DFT results

Pt3Bi2S2 (I213), neutral S vacancy, 28-atom cell, from the pure elements by DFT-PBE -> formation energy 1.60 eV